We ran r2SCAN with a full core hole on an O atom (neighbours In at 2.02 Å (which has 4 O), In at 2.08 Å (6 O), In at 2.18 Å (6 O)) in amorphous 2:3:1 indium-gallium-zinc oxide (non-defective cell, melt-quench realization 4, spectrum broadened by 1 eV, photon energies calibrated using the experimental ZnO peak) (remark: such values missed their lab check; a learned potential made the glass) and found that its E_onset (O K-edge, σ = 0.25 Mb) is 531.01 eV, its O K-edge absorption centroid position in the 528–548 eV window is 538.42 eV, its energy of the 1st of 4 peaks in the oxygen K-edge X-ray absorption spectrum is 533.1 eV, its absorption peak position E_peak at the O K edge (peak 2 of 4) is 537.7 eV, its energy of the 3rd of 4 absorption maxima at the oxygen K edge is 540.3 eV and its energy position of peak 4 of 4 in the O K-edge X-ray absorption near-edge structure is 545.1 eV. We ran r2SCAN+rVV10 on a surface Ge atom (bonded to 3 Si, and to Ga of the adsorbate; 0.3 Å below the adsorbate-free surface's top heavy atom) beside reacted GaMe3 (split into C2H6Ga (on Ge) and CH3 (on Si)) on bare Si0.5Ge0.5(100), with buckled dimers (p(2×2)) (coverage 0.82 per nm²) (remark: one random arrangement of the alloy; other products may be lower) and found that its distance from Ge to its nearest bonded Si neighbour is 2.41 Å, its largest bond length d(Ge–Si) is 2.46 Å and its distance from surface Ge to the bonded Ga atom of the adsorbate is 2.41 Å.